* Te in 1.7 µm of silicon, doped to 2e14 cm⁻³: VASP (PBE, one k-point) Et − Ev of the first level 0.506 eV, conduction band edge minus last level energy 0.382 eV, log₁₀ of the dark current density J_dark -16.6 A/cm²